Task: estimate the HSE06@PBE result for an ultrathin sheet of InGaSeTe (remark: doubtful).
Answer: ionisation energy 5.77 eV

Q: What does PBEsol+D3(BJ) give for an ultrathin sheet of monoclinic ordered In0.25Ga0.75Se in P2_1/m (2-layer-thick film)?
A: The ionisation energy is 5.39 eV.

Task: estimate the r2SCAN+D3(BJ) result for an ilmenite lithium niobate(10-11) slab (d_slab = 13.0 Å).
Answer: ionisation energy 7.69 eV

Task: estimate the DFT-LDA result for an ultrathin sheet of trigonal ScGe2SbSe5 in P3m1 (1-layer slab) (remark: doubtful).
Answer: ionisation energy 5.17 eV

Q: What does PBEsol+D3 give for the (100) surface of CuBiSCl2 in Cmcm (8.0 Å film)?
A: The ionisation energy is 5.46 eV.

Task: estimate the WC result for the (001) surface of scheelite SrWO4 in I41/a (5.9 Å film).
Answer: ionisation energy 6.74 eV

Q: What does HSE06@PBE give for a (10-10)-oriented surface of hexagonal AgCl (silver chloride) in P6_3mc (d_slab = 10.9 Å)?
A: The ionisation energy is 7.50 eV.
As measured, AgCl (Fm-3m) has an ionisation energy of 6 eV (photoemission threshold).

Task: estimate the DFT (PBE) result for the (001) surface of rutile GeO2 in P42/mnm (7.2 Å film).
Answer: ionisation energy 6.78 eV

Q: What does DFT (PBEsol) give for a monoclinic ordered GaP0.25As0.75(0 1 0) slab in Cm (d_slab = 6.0 Å)?
A: The ionisation energy is 5.12 eV.

Task: estimate the HSE06@PBE result for a rhombohedral GaAlAsSb(11-20) slab in R3m (d_slab = 10.6 Å).
Answer: ionisation energy 5.12 eV

Q: What does r2SCAN+rVV10 give for an ultrathin sheet of monoclinic SnGeBi4Te8 in C2/m (1-layer slab)?
A: The ionisation energy is 5.23 eV.

Task: estimate the DFT-LDA result for an ultrathin sheet of rhombohedral InGaSSe in R3m (1-layer slab).
Answer: ionisation energy 5.94 eV